DFT results

- Bi8Pd3Rh [C2/m]: r2SCAN (remark: doubtful: the cell and its end members may not have kept one structure) excess enthalpy over a mechanical mixture of I4/mmm Bi2Pd and I4/mmm Bi2Rh -10.54 meV atom⁻¹